DFT results

formula; space group; case; functional; remark; E_surf [J m-2]
Co2CrVSi2; P-62m; (10-12) surface plane; DFT-r2SCAN; -; 2.56
NiGaAl; F-43m; (331) surface, no spin; DFT-r2SCAN; -; 1.54
full-Heusler Fe2NbAl; Fm-3m; (111) surface, no spin; DFT-r2SCAN; may be polar; 3.52
AlIn2Te3; C2/m; (20-1) surface plane; r2SCAN+rVV10; -; 0.12